Computed values

- a free-standing (001) film of 3 cation layers cut from polar orthorhombic (Pca21) Hf0.5Zr0.5O2, polar axis c, Hf and Zr in alternate planes, bare: r²SCAN+rVV10 (remark: not checked against measurements; includes the effect of the field from its faces' net charge; it may have no barrier to the lower form; only metastable) excess stress per face along the cell's 5.04 Å edge (positive if tensile) 0.73 N/m, excess stress per face perpendicular to the cell's 5.04 Å edge (positive if tensile) -3.03 N/m, magnitude of the shear excess stress per face along the cell's 5.04 Å edge 0.07 N/m
- freestanding HfO2 membrane with (110) faces and 3 cation layers, derived from the tetragonal P42/nmc polymorph, indexing cell: 3.6 × 3.6 × 5.2 Å, adsorbates: none: r²SCAN+rVV10 (remark: not checked against measurements; the film left that phase as it relaxed, and what it became depends on the search) excess stress per face along the cell's 5.04 Å edge (positive if tensile) 0.53 N/m, excess stress per face perpendicular to the cell's 5.04 Å edge (positive if tensile) 1.32 N/m, magnitude of the shear excess stress per face along the cell's 5.04 Å edge 0.03 N/m